Calculated properties

DFT (PBEsol) gives KCs3BrICl2 in P4/mmm an enthalpy of formation of -1.86 eV atom⁻¹. PBEsol+D3(BJ) gives CdCl2 in R-3m (remark: doubtful: it includes the strain energy of another functional's geometry) an enthalpy of formation of -1.18 eV atom⁻¹. Experimentally, CdCl2 (R-3m) has a formation enthalpy of -391.5 kJ/mol (298 K). DFT (PBEsol) predicts that Zr3CN2 in C2/m (C2/m ordered phase, 56% dissimilar pairs) has an enthalpy of formation of -1.66 eV atom⁻¹. DFT (PBE) gives BaSrTi2O6 in Fm-3m an enthalpy of formation of -3.08 eV atom⁻¹. DFT-LDA predicts that ordered Hf0.25Ti0.75Si in P2_1/m (P21/m ordered phase, 40% dissimilar pairs) has an enthalpy of formation of -0.85 eV atom⁻¹. DFT (PBE) predicts that TaZrN2 in P-6m2 has an enthalpy of formation of -1.39 eV atom⁻¹. r2SCAN meta-GGA predicts that TaMoN in I-4m2 has an enthalpy of formation of -0.74 eV atom⁻¹. PET-MAD-S 1.6 (machine-learned potential) predicts that Sc3In2N5 in I4/mmm has an enthalpy of formation of -1.29 eV atom⁻¹.